Formula; Functional; Log10 of the forward rate constant in s⁻¹ (200 °C, per site at unit coverages); Log10 of the forward rate constant in s⁻¹ (300 °C, per site at unit coverages); Log10 of the forward rate constant in s⁻¹ (400 °C, per site at unit coverages); Log10 of the backward rate constant in s⁻¹ (300 °C, per site at unit coverages)
surface step CH3CH2C(O)CCHC* + O* → CH3CHC(O)CCHC* + OH* on the (110) face of molybdenum; harmonic transition-state theory on RPBE//rev-vdW-DF2; -0.8; 1.5; 3.2; 11.3